DFT results

TlAu(CN)4 (space group C2/m), gap: own, wavelength: 589, thickness: 500
functional: r2SCAN with independent particles and r2SCAN's gap, at 589 nm
real part of the refractive index at 589 nm (provided the direct gap exceeds the photon energy): 1.85
birefringence Δn at 589 nm for a photon energy below the direct gap: 0.351